| formula | symmetry | case | functional | remark | largest single-site spin moment (m_max) [μ_B] |
|---|---|---|---|---|---|
| CsCrSe2 | R-3m | - | DFT-PBEsol | - | 3.003 |
| LiPrO2 | No. 14 | - | HLE17 | - | 1.981 |
| KCr3S5 | No. 12 | - | optB88-vdW | not the ground state | 2.952 |
| Mn6ZnGeN2 | No. 123 | - | HSEsol | - | 3.543 |
| NaSr3Be3B3O9F4 | R3m | neutral B vacancy, 46-atom cell | DFT-PBEsol | - | 0.797 |
| ScAlNb2O8 | No. 8 | v_{O}^0 defect (site 3 of 8), supercell size: 36 atoms | DFT-PBEsol | doubtful: the result may have an error that comes from the set-up or the analysis | 0.500 |
| TlCrO2Cl2 | No. 25 | - | r2SCAN+rVV10 | - | 2.622 |
| Ce6CoSn2 | No. 189 | - | mBEEF | doubtful | 0.998 |
| Ca2CoWO6 | No. 14 | - | DFT (r2SCAN) | - | 2.640 |
| BaRuPtO6 | No. 149 | (11-20) surface, 10.5 Å thick film | r2SCAN+rVV10 | - | 1.566 |
| RbCrSe2 | No. 160 | - | optB88-vdW+U | - | 3.355 |
| WMoVSe6 | No. 8 | free-standing 2D crystal, 1L | BEEF-vdW | - | 0.747 |
| ZnMn2SnO6 | R3 | - | EV93 | - | 4.228 |
| Rb2NiBr5 | No. 107 | (100) surface, 18.6 Å thick film | DFT (r2SCAN) | - | 0.942 |
| PtCoO2 | No. 166 | Re_{Pt} defect, site fraction 1/7 | DFT (r2SCAN) | doubtful | 1.214 |
| RuPb3O6 | No. 36 | - | rVV10 | - | 0.843 |